First-principles data

We ran HSE on MgN₄Ta₂ in No. 63 and found that its calculated band gap is 1.26 eV.
We ran r²SCAN on Co₄Pd₃ in No. 166 and found that its density is 10.33 g/cm³, its energy above competing phases is 95 meV/atom, its cohesive energy is 4.38 eV/atom and its states at Fermi level is 0.87 per eV per atom.